| formula | symmetry | case | method | result | observed |
|---|---|---|---|---|---|
| Ca3Sb2S3 | P4/nmm | - | r2SCAN | mean atomic volume 25.7 Å³ per atom | - |
| Mn₃GeC | Pm3̄m | - | r2SCAN | density 6.48 g/cm3; ΔE vs. competing phases 53 meV per atom; atomisation energy per atom 4.33 eV per atom; N(E_F) 0.67 per eV per atom | - |
| Nb2N3 | Pnma | - | r2SCAN | mean atomic volume 10.0 Å³ per atom | - |
| BaTi₂O₄ | Immm | - | r2SCAN+U | theoretical band gap 0.27 eV | - |
| Ca₄MgCo | F4̄3m | - | PBEsol | density 2.34 g/cm3; ΔE vs. competing phases 116 meV per atom; N(E_F) 0.79 per eV per atom | - |
| Au2Ga3Al | P4/nmm | (102) surface | r2SCAN | surface formation energy 0.87 J/m^2 | - |
| Ir₃BSb | P1 | - | r2SCAN+rVV10 | mean atomic volume 15.5 Å³ per atom | - |
| Mn₃TiTc₂O₉ | Cc | - | r2SCAN+U | shear modulus μ 83 GPa; Young's modulus E 220 GPa | - |
| Ge₃N₄ (trigermanium tetranitride) | P3̄m1 | - | r2SCAN | density 5.79 g/cm3; atomisation energy per atom 4.48 eV per atom | Ge3N4 (phase not stated): density 5.25 g/cm³ (300 K) |
| (110) Ca₄Y₂Mn₃Al₉ surface | P3̄m1 | - | r2SCAN | surface formation energy 1.16 J/m^2 | - |
| Co3SnSi | Pmc21 | - | r2SCAN | density 8.19 g/cm3; ΔE vs. competing phases 60 meV per atom; atomisation energy per atom 4.55 eV per atom; N(E_F) 0.45 per eV per atom | - |
| Y₂CuMnO₅ | Pmn2₁ | - | r2SCAN+U | mean atomic volume 13.8 Å³ per atom | - |